First-principles data

Calculations on MgLi$_6$Te$_4$ in Fd-3m, #227 with r2SCAN+rVV10 yield a shear modulus G of 14 GPa and an E-modulus of 35 GPa.